Calculated properties

Compound; Space group; System; experiment; Functional; Remark; Result
RuCu2Al6; P-3m1; (10-11) surface, 9.9 Å film; -; r2SCAN+SOC; doubtful: it includes the strain energy of another functional's geometry; surface energy 1.63 J/m2
Ti₃SiC; #63; zirconium replacing titanium (Zr_Ti) (14-fold site), 1 in 18; -; DFT-PBEsol; -; density of states within about 0.4 eV of the Fermi level 0.602 states/eV per atom
Y₂Sc₃AlN₆; #5; -; -; DFT-HSE06; -; "computed widest gap near the Fermi level 1.362 eV; computed gap between filled and empty levels 1.362 eV"
Rh₃Cu; #139; neutral copper-on-rhodium antisite defect (Cu_Rh) (site 1 of 2), 32-atom cell; -; r2SCAN+SOC; -; density of states within about 0.4 eV of the Fermi level 1.176 states/eV per atom
SiTe; R-3m; -; SiTe (amorphous): optical gap 1.24 eV (mobility edge to mobility edge transition, pump-probe reflectivity); rev-vdW-DF2; -; computed band gap 0.00 eV
KLaS2; R-3m; (11-20) surface, 10.6 Å film; -; DFT (LDA); -; ionization energy 4.46 eV
Na₂PdCl₆; -; neutral sodium-on-palladium antisite defect (Na_Pd) in a sheet, 36-atom cell; -; optB86b-vdW; -; work function 7.80 eV
ScRh3C; Pm-3m; Ti substituting for Sc, 1 in 8; -; DFT-HSE06; -; computed gap between filled and empty levels 0.000 eV
HfSn2S2Se4; -; sheet; -; DFT-PBEsol; -; ionization energy 5.84 eV
Co₃AuSn₂; -; (10-10)-cut slab, about 11 Å thick (on the ordered crystal's own axes); -; vdW-DF-cx; -; work function 4.67 eV
YRu4Sn6; I-42m; Bi substituting for Sn (site 1 of 2), 1 in 18; -; DFT-HSE06; -; substitution energy 0.14 eV
PtAu₇; #225; neutral gold vacancy defect (Vac_Au) (next to 12 Au), 32-atom cell, Pt-rich; -; SOGGA11; doubtful: it includes the strain energy of another functional's geometry; defect formation energy 0.62 eV